First-principles data

HfF4 adsorbed on an amorphous SiO2 surface with 2.1 –OTMS and 2.1 OH per nm², molecular adsorption, coverage 0.69 nm⁻² by rev-vdW-DF2//r2SCAN+rVV10 (remark: not checked against measurements; distant slab atoms move, so it may depend on the cell's size; one small patch, and a learned potential made the glass; the surface is metastable, as it has a lower form) -> adsorption energy (negative if bound) -1.08 eV